DFT results

According to r²SCAN, trigonal MnV₆Ta₃Si₂ (P3m1, No. 156) has a shear modulus of 75 GPa and a Young modulus of 197 GPa.
At the r²SCAN level, SrLaCrRuO6 (P21) shows a maximum altermagnetic splitting ΔE_max of 0.09 eV, an average AM spin splitting of 0.015 eV and an energy gain of the most stable altermagnetic configuration over the lowest non-altermagnetic one of 25.9 meV per magnetic atom.
At the r²SCAN+rVV10 level, the (11-23) surface of MgHg7Te8 (R3m) shows a surface energy σ of 0.31 J m-2.
According to r²SCAN+rVV10, triclinic PtAgSe₂ (P1̄, No. 2) has a total magnetic moment per atom of 0.00 Bohr magnetons per atom.